Simulation summary

- third transition state in the aqueous cleavage of the Sn-O bond of Sn(CH3)(OH)2-OSn(OH)2CH3 (a cluster model of a tin-oxo resist) by HF2⁻ with NH4⁺, 3 further explicit waters, etchant at 1 mol/L, its parts already together, a path on which the metal first binds the new group; at this point: 2 H transfers: ωB97M-V/SMD//B3LYP-D4 Sn-O WBO (bond to leaving group) 0.47
- intermediate formed during Sn–O scission of the SnO$_{2}$ model cluster SnF$_{3}$-OSn(OH)$_{3}$ by aqueous HCl, 3 further explicit waters, etchant at 1 mol/L, its parts already together, a path on which the metal first binds the new group; at this point: with the bond whole and a new group other than water on the metal: ωB97M-V/SMD//B3LYP-D4 Sn-O WBO (bond to leaving group) 0.42, IAO charge on the central Sn atom 1.96 e, IAO atomic charge on the departing O atom -0.85 e, Wiberg index of the Sn–Cl bond just formed 0.71